- Sc₄ZrCu in P4/mmm, neutral Sc-on-Cu antisite, 24-atom simulation cell, with respect to the elemental phases: BLYP (remark: doubtful: it includes the strain energy of another functional's geometry) defect formation energy 1.73 eV
- NaCaLuH₆ in P-6, neutral interstitial O atom, 54-atom simulation cell, with respect to the elemental phases: optB88-vdW (remark: doubtful: it includes the strain energy of another functional's geometry) defect formation energy -3.74 eV
- RhPt₂Ga₂ in P-3m1, neutral Rh-on-Ga antisite, 45-atom simulation cell, with respect to the elemental phases: HSE (remark: doubtful: it includes the strain energy of another functional's geometry) defect formation energy 3.37 eV
- CaPd₂P₂ in P2/m, neutral interstitial B atom, 30-atom simulation cell, with respect to the elemental phases: GGA-PBEsol defect formation energy 2.21 eV
- TaW₃Se₅Te₃ in Pm, neutral Ta-on-W antisite (next to 3 Se and 3 Te), 24-atom simulation cell, with respect to the elemental phases: rVV10 defect formation energy -0.77 eV
- V₇Zn in R-3m, neutral vanadium vacancy (next to 7 V and 1 Zn), 32-atom simulation cell, Zn-rich chemical potentials: r²SCAN defect formation energy 2.45 eV
- IrPt₂S₆ in C2/m, neutral S vacancy (next to 3 Pt), 27-atom simulation cell, with respect to the elemental phases: r2SCAN+D3(BJ) defect formation energy 1.90 eV
- Ra₂CdBi₂ in Ibam, neutral Bi vacancy, 30-atom simulation cell, with respect to the elemental phases: vdW-DF-cx (remark: doubtful: it includes the strain energy of another functional's geometry) defect formation energy 2.07 eV
- BaZnCr₂O₈ in R-3, neutral O vacancy (2-fold site), 36-atom simulation cell, with respect to the elemental phases: GGA-PBEsol defect formation energy 3.16 eV
- CoGaB₂O₆ in R-3, neutral O vacancy, 40-atom simulation cell, with respect to the elemental phases: GGA-PBEsol (remark: doubtful) defect formation energy 5.08 eV
- La₂RuIrP₂O₂ in P-4m2, neutral P vacancy, 32-atom simulation cell, with respect to the elemental phases: HSE (remark: doubtful: it includes the strain energy of another functional's geometry) defect formation energy 3.50 eV
- TaSn₂S₂Se₄ in P3m1, neutral Se vacancy (site 3 of 4), 36-atom simulation cell, with respect to the elemental phases: r²SCAN (remark: doubtful: it includes the strain energy of another functional's geometry) defect formation energy 1.40 eV
- Mo₃VS₆Se₂ in Cm, neutral S vacancy (site 6 of 6), 24-atom simulation cell, with respect to the elemental phases: HSE06+D3(BJ) (remark: doubtful: it includes the strain energy of another functional's geometry) defect formation energy 3.29 eV
- La₂Au₃Ga₅ in P-4m2, neutral Ga vacancy (site 2 of 4), 30-atom simulation cell, with respect to the elemental phases: SCAN+rVV10 (remark: doubtful: it includes the strain energy of another functional's geometry) defect formation energy 1.07 eV
- CaAsN in P2₁/m, neutral As vacancy, 48-atom simulation cell, with respect to the elemental phases: r2SCAN+D3(BJ) defect formation energy 3.25 eV
- Y₂Au₄ZnGa₃ in P-4m2, neutral Ga vacancy (5-fold site), 30-atom simulation cell, with respect to the elemental phases: r2SCAN+rVV10+SOC (remark: doubtful: it includes the strain energy of another functional's geometry) defect formation energy 1.54 eV